Computed values

formula  case  functional  remark  thermochemical reaction threshold ΔE(0 K) [eV]
gas-phase dissociative electron attachment e⁻ + GaCl2(SMe) → GaCl(SMe) + Cl⁻  -  PBE0-D3(BJ)//ωB97X-D3(BJ)  not checked against measurements  0.64
gas-phase dissociative electron attachment e⁻ + HfMe2 → HfMe + CH3⁻  -  PBE0-D3(BJ)//ωB97X-D3(BJ)  not checked against measurements; the spin-orbit correction may lower a closed shell slightly too much  3.14
gas-phase dissociative ionization e⁻ + Mg(SMe)2 → Mg(SMe) + SMe⁺ + 2 e⁻  -  PBE0-D3(BJ)//ωB97X-D3(BJ)  not checked against measurements  12.16
the gas-phase ion-pair formation e⁻ + Ti(NEt2) → Ti⁻ + NEt2⁺ (rearranged) + e⁻  -  CCSD(T)//ωB97X-D3(BJ)  not checked against measurements; a ground state's spin is unsure  8.07
electron-induced cleavage of a free BH(NH₂) molecule into neutral BH, the NH₂⁺ fragment ion and 2 outgoing electrons  -  CCSD(T)//ωB97X-D3(BJ)  not checked against measurements  16.01
the gas-phase dissociative electron attachment e⁻ + SiOBr → SiO⁻ + Br  -  ωB97M-V//ωB97X-D3(BJ)  not checked against measurements  1.04
the gas-phase dissociative ionization e⁻ + InHMeCl → InHMe + Cl⁺ + 2 e⁻  -  CCSD(T)//ωB97X-D3(BJ)  not checked against measurements  17.17
H⁺ fragment ion production via e⁻ + AlH(NH₂)₂ → Al(NH₂)₂ + H⁺ + 2e⁻ in the gas phase  -  CCSD(T)//ωB97X-D3(BJ)  not checked against measurements  17.33
gas-phase ion-pair formation e⁻ + Se(tBu)Cl → SeCl⁻ + tBu⁺ + e⁻  -  CCSD(T)//ωB97X-D3(BJ)  not checked against measurements  6.98
gas-phase dissociative ionization e⁻ + SnH3(OMe) → SnH2(OMe)⁺ + H + 2 e⁻  -  CCSD(T)//ωB97X-D3(BJ)  not checked against measurements  10.45
gas-phase dissociative electron attachment e⁻ + RuCp(CO) → Ru(CO)⁻ + Cp  -  ωB97M-V//ωB97X-D3(BJ)  not checked against measurements  2.65
H-atom loss on electron ionization of gaseous SiH₄ (products: SiH₃⁺ + H + 2 e⁻)  -  PBE0-D3(BJ)//ωB97X-D3(BJ)  not checked against measurements  11.93
gas-phase DEA reaction CH₂FI + e⁻ → CHFI⁻ + H  -  ωB97M-V//ωB97X-D3(BJ)  not checked against measurements  2.61
gas-phase ion-pair formation e⁻ + MeSO3H → CH2SO2OH⁺ (as loosely held pieces) + H⁻ + e⁻  parent molecule: methanesulfonic acid  r2SCAN-D4//ωB97X-D3(BJ)  not checked against measurements; DFT may falsely share the charge between the ion's pieces  10.69
H-atom loss on electron ionization of gaseous InHBr₂ (products: InBr₂⁺ + H + 2 e⁻)  -  r2SCAN-D4//ωB97X-D3(BJ)  not checked against measurements  10.58
gas-phase dissociative electron attachment e⁻ + NHMe → CH3⁻ + NH  parent molecule: methylaminyl radical  CCSD(T)//ωB97X-D3(BJ)  not checked against measurements  3.20
polar dissociation of an isolated SbClBr molecule to SbBr⁺ and Cl⁻ by electron impact  -  CCSD(T)//ωB97X-D3(BJ)  not checked against measurements  7.81
Cl⁺ fragment ion production via e⁻ + IrCl₃ → IrCl₂ + Cl⁺ + 2e⁻ in the gas phase  -  ωB97M-V//ωB97X-D3(BJ)  not checked against measurements  15.32
the gas-phase ion-pair formation e⁻ + As(NH2)2 → As(NH2)⁺ + NH2⁻ + e⁻  -  r2SCAN-D4//ωB97X-D3(BJ)  not checked against measurements  9.77
gas-phase electron-impact dissociative ionization e + GaH₂(NH₃) → GaH₂⁺ + NH₃ + 2e  -  B2GP-PLYP-D3(BJ)//ωB97X-D3(BJ)  not checked against measurements  7.65
the gas-phase dissociative electron attachment e⁻ + SiMe3(iPr) → SiMe2(iPr)⁻ + CH3  -  PBE0-D3(BJ)//ωB97X-D3(BJ)  not checked against measurements  2.95
polar dissociation of an isolated BBrI₂ molecule to BBrI⁺ and I⁻ by electron impact  -  PBE0-D3(BJ)//ωB97X-D3(BJ)  not checked against measurements  7.42
I⁺ fragment ion production via e⁻ + GaHI → GaH + I⁺ + 2e⁻ in the gas phase  -  ωB97M-V//ωB97X-D3(BJ)  not checked against measurements  11.90
gas-phase dissociative ionization e⁻ + PhCHO → Ph + HCO⁺ + 2 e⁻  parent molecule: benzaldehyde  r2SCAN-D4//ωB97X-D3(BJ)  -  12.43